DFT results

Formula & Space group & Theory & V/N [Å³/atom] \\
\hline
S$_{3}$TaTe & Ama2, #40 & PBEsol & 25.5 \\